Calculated properties

| crystal | symmetry | system | theory | remark | overall reaction energy per atom removed [eV] |
|---|---|---|---|---|---|
| surface-fluorinated monoclinic ZrO2(-111) (F coverage: 18.0 atoms/nm²) | - | reaction Zr* + 4 F* + 4 C2H6(g) → Zr vacancy + Zr(C2H5)4(g) + 4 HF(g) at a top Zr atom (originally bonded to 6 F; already out on the surface, 6.4 Å from its lattice site), rebuilt surface, 1.33 nm² simulation cell | ωB97M-V//r2SCAN+rVV10 | r2SCAN+rVV10 missed its lab check on which materials etch; the surface has many rebuilt forms, and lower ones may exist; the surface is metastable, as it has a lower form | 12.72 |
| fluorinated rutile SnO2(110), with 9.3 F per nm² | - | reaction Sn* + 4 F* + 4 Ga(NMe2)3(g) → Sn vacancy + Sn(NMe2)4(g) + 4 GaF(NMe2)2(g) at a top Sn atom (originally bonded to 5 O and 1 F), 1.29 nm² cell | HSE06-D3(BJ)//r2SCAN+rVV10 | r2SCAN+rVV10 missed its lab check on which materials etch; sensitive to the slab's thickness | 5.03 |
| six-coordinate site of α-AlF3(01-12) | - | reaction Al* + 3 F* + CH3CN(g) → Al vacancy + AlF3(CH3CN)(g) at a top Al atom (originally bonded to 6 F), 1.92 nm² surface cell | RPBE//r2SCAN+rVV10 | not checked against measurements | 2.18 |
| bare MgO(100) surface | - | reaction Mg* + 2 HCl(g) + 2 THF(g) → Mg vacancy holding 2 H + MgCl2(THF)2(g) at a top Mg atom (originally bonded to 5 O), 1.41 nm² surface cell | r2SCAN+rVV10 | not checked against measurements | -1.44 |
| glassy ZrF4 | - | reaction Zr* + 4 F* + 2 HNMe2(g) → Zr vacancy + ZrF2(NMe2)2(g) + 2 HF(g) at a top Zr atom (originally bonded to 6 F), 1.39 nm² surface cell | rev-vdW-DF2//r2SCAN+rVV10 | r2SCAN+rVV10 missed its lab check on which materials etch; one site of one small amorphous model | 4.61 |
| ScF3(100) at its fivefold site | - | reaction Sc* + 3 F* + 2 SiI4(g) → Sc vacancy + ScFI2(g) + 2 SiFI3(g) at a top Sc atom (originally bonded to 5 F), 1.62 nm² surface cell | RPBE//r2SCAN+rVV10 | r2SCAN+rVV10 missed its lab check on which materials etch; includes a rearrangement of the surface; the vacancy's form may be peculiar to r2SCAN+rVV10 | 4.14 |
| bulk SrF2 | Fm-3m | etch reaction SrF2(s) + TMEDA(g) → SrF2(TMEDA)(g) (TMEDA = tetramethylethylenediamine) | ωB97M-V//r2SCAN+rVV10 | only r2SCAN+rVV10 has a lab check's verdict | 3.09 |
| (01-12)-oriented InF3 surface | - | reaction In* + 3 F* + CF3COOH(g) → In vacancy + InF2(CF3COO)(g) + HF(g) at a top In atom (originally bonded to 6 F), 1.17 nm² surface cell | rev-vdW-DF2//r2SCAN+rVV10 | r2SCAN+rVV10 missed its lab check on which materials etch | 3.83 |
| α-PdCl2(110) slab | - | reaction Pd* + 2 Cl* + 2 CH3CN(g) → Pd vacancy + PdCl2(CH3CN)2(g) at a top Pd atom (originally bonded to 4 Cl), 1.55 nm² surface cell | HSE06-D3(BJ)//r2SCAN+rVV10 | not checked against measurements | 2.81 |
| LaCl3(10-10) | - | reaction La* + 3 Cl* + 2 CH3COOH(g) → La vacancy + LaCl(CH3COO)2(g) + 2 HCl(g) at a top La atom (originally bonded to 8 Cl), 1.96 nm² cell | r2SCAN+rVV10 | this method missed its lab check on which materials etch | 4.49 |
| crystalline GaF3 | R-3c | etch reaction GaF3(s) + 2 CF3COOH(g) → GaF(CF3COO)2(g) + 2 HF(g) | RPBE//r2SCAN+rVV10 | only r2SCAN+rVV10 has a lab check's verdict | 1.07 |
| crystalline FeCl2 | C2/m | etch reaction FeCl2(s) + TMEDA(g) → FeCl2(TMEDA)(g) (TMEDA = tetramethylethylenediamine) | r2SCAN+rVV10 | - | -0.13 |
| clean Sc2O3(111), bixbyite (D5_3) structure | - | reaction Sc* + 3 CH3OH(g) → Sc vacancy holding 3 H + Sc(OCH3)3(g) at a top Sc atom (originally bonded to 5 O), 1.67 nm² surface cell | ωB97M-V//r2SCAN+rVV10 | r2SCAN+rVV10 missed its lab check on which materials etch | 1.50 |
| crystalline MnCl2 | R-3m | etch reaction MnCl2(s) + 2 HNMe2(g) → Mn(NMe2)2(g) + 2 HCl(g) | rev-vdW-DF2//r2SCAN+rVV10 | only r2SCAN+rVV10 has a lab check's verdict | 4.28 |
| crystalline NiO | Fm-3m | etch reaction NiO(s) + 2 HCl(g) + pyridine(g) → NiCl2(py)(g) + H2O(g) (py = pyridine) | RPBE//r2SCAN+rVV10 | only r2SCAN+rVV10 has a lab check's verdict | -1.25 |
| bulk AgCl | Fm-3m | etch reaction AgCl(s) + CO(g) → AgCl(CO)(g) | r2SCAN+rVV10 | - | 1.04 |